{"compound": "PdAl2", "space_group": "Fm-3m", "system": "(111) surface, 6.9 Å film", "method": "PBEsol", "work function φ [eV]": 4.28}